Computed values

Formula & Case & Functional & Remark & Arrhenius activation energy for molecular desorption (250 °C) [eV] & Decadic logarithm of the molecular desorption rate constant in s⁻¹ at 150 °C & Decadic logarithm of the molecular desorption rate constant in s⁻¹ at 250 °C & Decadic logarithm of the molecular desorption rate constant in s⁻¹ at 350 °C \\
\hline
a-SiO2 with a surface OH coverage of 4.1 per nm² & bis(ethylcyclopentadienyl)ruthenium adsorbed on a full inhibitor layer of dichlorodimethylsilane (bound by SiMe2Cl2 + H* → SiC2H6Cl* + HCl; 2.8 per nm²), less one molecule per cell,, 1.45 nm² cell & transition-state theory on rev-vdW-DF2//r²SCAN+rVV10 & not checked against measurements; one patch of a glass that a learned potential made; the slab has a lower form; with estimated vibrations & 0.64 & 10.6 & 12.1 & 13.1 \\